With DFT (r2SCAN), we obtain for SrScSi4N7 in P63mc a ρ of 3.94 g/cm^3, an E_compound − E_competing phases of -24 meV atom⁻¹ and a cohesive energy Ec of 5.97 eV/atom. With DFT (r2SCAN), we obtain for tetragonal LiGdCuTe4 in P4/nmm a ρ of 6.48 g/cm^3, an E_compound − E_competing phases of 53 meV atom⁻¹, a cohesive energy Ec of 3.49 eV/atom and a total DOS at the Fermi energy of 0.23 per eV per atom. Calculations on orthorhombic RuGa2 in Fddd with DFT (r2SCAN) yield a ρ of 9.51 g/cm^3, an E_compound − E_competing phases of -66 meV atom⁻¹ and a cohesive energy Ec of 4.43 eV/atom. Calculations on triclinic AuIn3O6 in P-1 with r2SCAN+rVV10 yield a ρ of 8.65 g/cm^3, an E_compound − E_competing phases of 18 meV atom⁻¹ and a cohesive energy Ec of 4.35 eV/atom. Experimentally, WB (Cmcm) has a density of 16 g/cm³ (β). Calculations on beta-WB in Cmcm with optB86b-vdW yield a ρ of 15.52 g/cm^3, an E_compound − E_competing phases of 13 meV atom⁻¹ and a total DOS at the Fermi energy of 0.40 per eV per atom. With DFT (r2SCAN), we obtain for orthorhombic Hf2TiO6 in Pbcn a ρ of 8.08 g/cm^3, an E_compound − E_competing phases of 22 meV atom⁻¹ and a cohesive energy Ec of 7.45 eV/atom. Measurements on Si2ON2 (Cmc21) find a density of 2.81 g/cm³ (orthorhombic, theoretical (full) density). Calculations on Si2ON2 in Cmc21 with DFT-PBEsol yield a ρ of 2.78 g/cm^3 and an E_compound − E_competing phases of -22 meV atom⁻¹. Calculations on tetragonal CaFe4Al8 in I4/mmm with DFT (r2SCAN) yield a ρ of 4.13 g/cm^3, an E_compound − E_competing phases of -25 meV atom⁻¹, a cohesive energy Ec of 4.11 eV/atom and a total DOS at the Fermi energy of 0.46 per eV per atom. Calculations on TiVC2 in R-3m with DFT (r2SCAN) yield a ρ of 5.36 g/cm^3, an E_compound − E_competing phases of 26 meV atom⁻¹ and a total DOS at the Fermi energy of 0.40 per eV per atom. With r2SCAN+rVV10, we obtain for tetragonal Ag2ZnGeTe4 in I-4 a ρ of 5.99 g/cm^3, an E_compound − E_competing phases of -1 meV atom⁻¹ and a cohesive energy Ec of 2.94 eV/atom. With DFT (r2SCAN), we obtain for CoGa2S4 in I-4 a ρ of 3.74 g/cm^3, an E_compound − E_competing phases of -18 meV atom⁻¹ and a cohesive energy Ec of 3.90 eV/atom. Calculations on tetragonal Bi2O2Te in I4/mmm with r2SCAN+rVV10 yield a ρ of 9.58 g/cm^3, an E_compound − E_competing phases of -32 meV atom⁻¹ and a cohesive energy Ec of 3.68 eV/atom.